First-principles data

[TM] ordered SrSn₀.₇₅Si₀.₂₅ [Pmm2, No. 25], uniaxially strained by +3% along [001], zero transverse strain: calculated band gap E_g = 0.0 eV
[MGGAC] Nb₄O₅ [P4₂/nmc, No. 137]: calculated band gap E_g = 0.0 eV
[TASK] LiScNiSi [F4̄3m, No. 216]: calculated band gap E_g = 1.0 eV
[LDA] ordered InAs₀.₅P₀.₅ [Pmc2₁, No. 26]: calculated band gap E_g = 0.0 eV
[HSE06] InGa2AlP4 [P-42m]: calculated band gap E_g = 2.2 eV
[rev-vdW-DF2] PbAs₂S₄ [R3̄m, No. 166]: calculated band gap E_g = 0.8 eV
[HSE06] GaBiV₂O₈ [P1̄, No. 2], same cell size and shape as InGaV₂O₈: calculated band gap E_g = 2.2 eV
[HSE06+D3(BJ)] Hf3TiS4Se4 [P-3m1], +1% biaxial strain in the (0001) plane: calculated band gap E_g = 0.6 eV
[HSE06] CoPtAl₂ [P2₁, No. 4], -1.5% [100] uniaxial strain: calculated band gap E_g = 0.0 eV
[r2SCAN] InGa₄AlP₆ [Pmm2, No. 25]: calculated band gap E_g = 1.8 eV
[HSE06] Li2YAsO4 [P2/m]: calculated band gap E_g = 2.4 eV
[PBEsol] SrCaTiO₄ [Cmcm, No. 63]: calculated band gap E_g = 1.9 eV
[HSE06] Ga₂ZrO₅ [Cmcm, No. 63]: calculated band gap E_g = 5.2 eV
[HSE06] HfSc2Pt2Ag3 [Amm2], at 5 GPa: calculated band gap E_g = 0.0 eV
[r2SCAN] Ga2Al2PSb3 [P1], P1 order with 42% unlike pairs: calculated band gap E_g = 0.7 eV
[PBEsol] Mg₂HgZnS₄ [Cm, No. 8], (010) plane strained biaxially by +3%: calculated band gap E_g = 1.1 eV
[LDA (VWN)] MgMnSe₂ [P4̄m2, No. 115], (001) plane strained biaxially by +2%: calculated band gap E_g = 0.6 eV
[HSE06] Pt2In3 [P-3m1], -3% uniaxial strain along [0001]: calculated band gap E_g = 0.0 eV
[PBEsol+SOC] Mg2Sc2Li [I4/mmm], on the lattice of Mg2Sc2Cu: calculated band gap E_g = 0.0 eV
[PBEsol] Ti₂Ir₂Zn [P4/mbm, No. 127], same cell size and shape as Hf₂Ir₂Zn: calculated band gap E_g = 0.0 eV
[HSE06+D3(BJ)] C₃₁H₁₉N₃ [Cc, No. 9], (001) plane strained biaxially by -0.5%: calculated band gap E_g = 3.2 eV
[r2SCAN] NbMo2Pt2Ga6 [Cm]: calculated band gap E_g = 0.0 eV
[r2SCAN+D3(BJ)] C₁₄H₁₄N₄O₄ [P1̄, No. 2], (100) plane strained biaxially by +3%: calculated band gap E_g = 2.0 eV
[GLLB-SC] SrH₂F₄ [Fddd, No. 70], same cell size and shape as CaH₂F₄: calculated band gap E_g = 14.1 eV